Formula & Symmetry & System & Method & Lowest zone-center optical phonon frequency (negative if imaginary) [cm-1] \\
\hline
Sb2Se5 & C2/c & - & DFT (PBEsol) & 37.23 \\
HfZr2S6 & P-31m & - & rVV10 & 55.97 \\
Ba2IrCu & R3m & +1.5% biaxial (0001) strain at constant perpendicular cell length & PET-OMAD-S (machine-learned potential) & 52.64 \\
methane (CH4) & I-43m & P = 1.5 GPa & r²SCAN+D3(BJ) & 255.1 \\